At the PBE level, a freestanding sheet of cupric oxide shows a calculated band gap of 0.0 eV.

At the r2SCAN level, the (010) surface of Y2Sc3N5 [Immm] (7.0 Å film) shows a calculated band gap of 0.6 eV.